Computed values

PBEsol predicts that trigonal Al2Ru(10-10) surface in No. 164 (slab thickness = 14.8 Å) has a work function Φ of 4.34 eV.
PET-OMat-S (machine-learned potential) gives tetragonal diplatinum silicide(100) surface (slab thickness = 7.9 Å) a γ_surf of 1.45 J/m2.
r2SCAN gives Ag substituting for Hg in Cd2HgZnSe4 in P1 (1 in 4) (remark: doubtful: it includes the strain energy of another functional's geometry) a ΔE_sub of 0.91 eV.
PBE+D3 predicts that the point defect V_Te (q = 0) in trigonal tellurium in No. 152 (pure-element reservoirs, 27-atom supercell) (remark: doubtful: the k-mesh, or the interpolation on it, may be too coarse) has a defect formation enthalpy ΔH_f of 0.81 eV. Experimentally, Te (P3121) has a vacancy formation energy of 0.8 eV (single crystal, approximate, from quenched-in acceptor concentration attributed to vacancies, quenching).
PBEsol predicts that a 2D sheet of PtHfSe3Te (remark: doubtful) has a work function Φ of 4.51 eV.
HSE06@PBE predicts that the (110) surface of chalcopyrite InGaP2 in I-42d (4.0 Å film) has an E_vac − E_VBM of 5.93 eV.
PBE+D3(BJ) gives a 2D sheet of trigonal In2SeS in No. 156 (2L) a mean nearest-neighbour distance of 2.593 Å, a vertical distance between the top and bottom atoms of 13.39 Å and an average layer-to-layer distance of 8.022 Å.
r²SCAN+D3(BJ) gives trigonal GaInPAs(11-20) surface in No. 156 (slab thickness = 4.1 Å) an E_vac − E_VBM of 5.79 eV.
PBEsol predicts that the point defect Bi_Te (site 2 of 2) in trigonal Zn2STe in No. 156 (sublattice concentration 1/8) (remark: doubtful: the moment doesn't fit the electron count, so bands are partly filled on this k-mesh) has a M_tot per cell of 0.558 μB and a max. atomic spin moment m_s of 0.144 μB.
HSE06@PBE predicts that the (110) surface of MgGeP2 in I-42d (6.1 Å film) has an E_vac − E_VBM of 5.73 eV.
rVV10 gives the point defect Cl_O (next to 4 Ti) in orthorhombic Ti3Hf3N4O6 in No. 38 (x_Cl = 16.7%) a M_tot per cell of 1 μB and a max. atomic spin moment m_s of 0.794 μB.
LAK predicts that a neutral Sn vacancy in Ni4Al3Sn in Im-3m (32-atom cell) has a mean density of states in a window of roughly ±0.4 eV centred on E_F of 0.461 states/eV per atom.
SevenNet-0 (machine-learned potential) predicts that monoclinic AlGa2As2Sb(010) surface in No. 8 (slab thickness = 4.2 Å) has a γ_surf of 0.38 J/m2.
SevenNet-0+D3(BJ) (machine-learned potential) gives the (110) surface of zinc-blende InP in F-43m (8.4 Å film) a γ_surf of 0.74 J/m2. Measurements on the (110) surface of InP (F-43m) find a surface energy of 0.86 J/m² (single crystal, (110) face, indentation bend fracture).
PBE+D3(BJ) gives the point defect S_i (q = 0) in trigonal PtSnSSe3 in No. 156 (24 atoms/cell) a mean density of states in a window of roughly ±0.4 eV centred on E_F of 0.173 states/eV per atom.
HSE06+D3(BJ)-ATM gives orthorhombic VTiO4(010) surface in No. 31 (slab thickness = 7.4 Å) a net magnetic moment μ of 0.17 μ_B/atom.
PBE predicts that monoclinic Mo3W2(100) surface in No. 12 (slab thickness = 12.8 Å) has a work function Φ of 4.18 eV.
PBEsol0 gives monoclinic TiHfSi8C10 in No. 8 a theoretical band-gap energy of 2.50 eV.
r2SCAN gives the point defect H_i (q = 0) in tetragonal BiZnCaF in No. 129 (32 atoms/cell) a greatest distance moved by any host atom of 1.238 Å.
PBEsol gives rhombohedral Ti2Hf2C3N(11-20) surface in No. 166 (slab thickness = 7.9 Å) a γ_surf of 3.44 J/m2.
vdW-DF-C09 predicts that orthorhombic CoReP(010) surface in No. 62 (slab thickness = 3.8 Å) has a work function Φ of 5.13 eV.
PET-OMat-S+D3(BJ) (machine-learned potential) gives orthorhombic Al3Ga2P2As3 in No. 44 a cell volume per atom of 21.7 Å^3/atom.
PBE gives orthorhombic Ru3Mn2(001) surface in No. 71 (slab thickness = 6.6 Å) (remark: not the ground state) a work function Φ of 4.25 eV.
PBE+D3(BJ) gives InGa5N6 in R3 a theoretical band-gap energy of 1.49 eV.
r2SCAN predicts that PbGeTi2O6 in I4mm has a cell volume per atom of 13.1 Å^3/atom.
PET-MAD-S 1.6 (machine-learned potential) predicts that the point defect Al_Ge (site 3 of 11) in triclinic Ge11Si in No. 1 (sublattice concentration 1/22) has a ΔE_sub of -0.04 eV.
PBE gives the point defect Cr_Cu in tetragonal CuCdF4 in No. 140 (sublattice concentration 1/4) (remark: doubtful: the moment doesn't fit the electron count, so bands are partly filled on this k-mesh) a M_tot per cell of 6.052 μB and a max. atomic spin moment m_s of 2.732 μB.
LDA predicts that a (0001)-cut slab of antimony (Sb) (approximately 15 Å thick, with Bi on the outermost Sb sites) has a work function Φ of 4.12 eV.
AM05 predicts that NbVB4 in Immm (remark: doubtful: it includes the strain energy of another functional's geometry) has a heat of formation of -0.78 eV atom⁻¹.
WC predicts that trigonal SnSi2Ge3(11-20) surface in No. 156 (H-terminated 8.0 Å slab) has a theoretical band-gap energy of 1.18 eV.
PBE+D3(BJ) gives rhombohedral HgCd2Be2Te5(11-20) surface in No. 160 (slab thickness = 8.6 Å) a conduction band minimum below the vacuum level of 3.31 eV.
PBEsol gives hexagonal Ag3Pd(11-20) surface in No. 187 (slab thickness = 8.4 Å) a mean density of states in a window of roughly ±0.2 eV centred on E_F of 0.452 states/eV per atom.